VBe4C3 (space group R-3m)
functional: r2SCAN
remark: the magnetic order is undecided
net magnetic moment μ: 0.09 Bohr magnetons per atom